First-principles data

SrIr4Si3 (P4/mmm) was studied in DFT (r2SCAN), where its ratio of absorption cross-section to particle volume for a small sphere suspended in water at wavelengths of 400 to 700 nm equals 17 μm²/μm³ and its ratio of absorption cross-section to particle volume for a small sphere suspended in water at wavelengths of 700 to 1350 nm equals 9.1 μm²/μm³.